Calculated properties

Task: estimate the r2SCAN+rVV10 result for a cluster of 4 Mg atoms on Ru(0001) precovered with 0.25 ML of O at hcp sites in a (2×2) pattern (lowest-energy flat-lying configuration) (remark: the slab's magnetism may be an artefact).
Answer: closest Mg···Mg contact within the cluster 2.94 angstrom, minimum distance to surface O atoms 1.95 angstrom, net atomic charge summed over the cluster, Bader method 5.14 e, net Hirshfeld spin moment of the cluster 0.0 μB and E_adh (vs. isolated cluster at its as-adsorbed geometry, positive if bound) 9.74 eV